First-principles data

adsorbed NH2NH on Ir(111) with preadsorbed F at 11.6 atoms/nm², periodic surface cell of 1.03 square nanometres; optB88-vdW//rev-vdW-DF2 (remark: the same calculation in rev-vdW-DF2 missed its lab check on clean surfaces); reaction energy of formation from gaseous NH3 and gaseous H2 -1.25 eV; E_ads − E_ads(clean surface), positive if weaker -1.66 eV
otherwise hydrogen-terminated Si(110) surface, band of the wag of SiH2 bonded to two Si (one mode per cell) at the reacting site after the step Si2H6(g) → Si2H5* + H* (at two bonded surface atoms (bare Si and bare Si)), slab model with a cell area of 1.3 nm²; rev-vdW-DF2 (remark: the product may have lower forms); ν̃_harm 702 1/cm
[Ga(H2O)6]³⁺(aq) + C2H3O3⁻(aq) ⇌ [Ga(C2H3O3)(H2O)4]²⁺(aq) + 2 H2O, ligand, in any protonation state: glycolate; PBE0-D3(BJ)/SMD//B3LYP-D4 with no outer waters (remark: the same calculation in ωB97M-V/SMD missed its lab check; the method's mean absolute error on like measurements is 8.8 log units); base-10 logarithm of the binding constant K at 25 °C 11.9
vacant Cu site on the (001) surface of C2/m-phase CuAl with mixed Al/Cu termination, ideal bulk cut, most stable termination, unit cell with β = 125°; PBEsol (remark: not checked against measurements); E_f^eff at 300 °C (relative to stoichiometric bulk) 0.16 eV